DFT results

r2SCAN+rVV10 run on fcc aluminium finished: incompressibility = 93 GPa [expt.: bulk modulus = 75 GPa (293 K)]